First-principles data

DD-r²SCANH run on cinnabar-type mercury selenide, +2.4% shear deformation between [11-20] and [1-100] finished: computed lowest direct band-gap energy E_dir = 1.473 eV, median energy of optical excitations = 4.214 eV [measured: unstrained HgSe (F-43m): band gap 0.0 eV (zero-gap material)]